Calculated properties

compound & case & functional & remark & result \\
\hline
gas-phase reaction Al(NiPr2)3 → Al(NiPr2)2 + NiPr2 & - & PBE0-D3(BJ) & not checked against measurements & bond dissociation energy at 298 K (as an enthalpy) 342.8 kJ mol⁻¹; ΔS$_{rxn}$ at 298 K and 1 bar 238 J/(mol K) \\
gas-phase reaction MoCp2H2 → MoCp2H + H & - & ωB97M-V//PBE0-D3(BJ) & not checked against measurements & bond dissociation energy at 298 K (as an enthalpy) 275.5 kJ mol⁻¹; free energy change ΔG for the reaction at 298 K, 1 bar 238 kJ mol⁻¹; free energy change ΔG for the reaction at 500 K, 1 bar 213 kJ mol⁻¹; free energy change ΔG for the reaction at 700 K, 1 bar 187 kJ mol⁻¹ \\
gas-phase reaction Hf(OMe)3(OiPr) → Hf(OMe)3 + OiPr & - & PBE0-D3(BJ) & not checked against measurements & bond dissociation energy at 298 K (as an enthalpy) 472.3 kJ mol⁻¹; ΔS$_{rxn}$ at 298 K and 1 bar 205 J/(mol K) \\
the gas-phase reaction Ga(triaz) → Ga + triaz & triaz: 1,3-diisopropyltriazenido & ωB97M-V//PBE0-D3(BJ) in PySCF & not checked against measurements; unsure, as CCSD(T) disagrees & bond dissociation energy at 298 K (as an enthalpy) 339.2 kJ mol⁻¹ \\
gas-phase reaction Ta(nBu)Cl4 → TaCl4 + nBu & - & ωB97M(2)//PBE0-D3(BJ) & - & bond dissociation energy at 298 K (as an enthalpy) 226.6 kJ mol⁻¹ \\
gas-phase reaction LaCl2(NH2) → LaCl2 + NH2 & - & r2SCAN-D4//PBE0-D3(BJ) & not checked against measurements & bond dissociation energy at 298 K (as an enthalpy) 399.3 kJ mol⁻¹ \\
gas-phase reaction BeMe2 → BeMe + Me & - & CCSD(T)//PBE0-D3(BJ) & not checked against measurements & bond dissociation energy at 298 K (as an enthalpy) 388.3 kJ mol⁻¹ \\
gas-phase reaction ZnMe(NHMe) → ZnMe + NHMe & - & ωB97M(2)//PBE0-D3(BJ) & not checked against measurements & bond dissociation energy at 298 K (as an enthalpy) 325.2 kJ mol⁻¹ \\
gas-phase reaction ZnCl(NCO) → ZnCl + NCO & - & PBE0-D3(BJ) & not checked against measurements & bond dissociation energy at 298 K (as an enthalpy) 408.7 kJ mol⁻¹; ΔS$_{rxn}$ at 298 K and 1 bar 149 J/(mol K) \\
gas-phase reaction Cu(dmap)2 → Cu(dmap) + dmap & dmap: 1-dimethylamino-2-propoxo & PBE0-D3(BJ) & not checked against measurements & bond dissociation energy at 298 K (as an enthalpy) 349.0 kJ mol⁻¹; ΔS$_{rxn}$ at 298 K and 1 bar 225 J/(mol K) \\
the gas-phase reaction Al(NCO)3 → Al(NCO)2 + NCO & - & PBE0-D3(BJ) & not checked against measurements & bond dissociation energy at 298 K (as an enthalpy) 500.8 kJ mol⁻¹; ΔS$_{rxn}$ at 298 K and 1 bar 170 J/(mol K) \\
gas-phase reaction GeMe3(iPr-amd) → GeMe3 + iPr-amd & iPr-amd: N,N'-diisopropylacetamidinato & r2SCAN-D4//PBE0-D3(BJ) & not checked against measurements & bond dissociation energy at 298 K (as an enthalpy) 288.9 kJ mol⁻¹ \\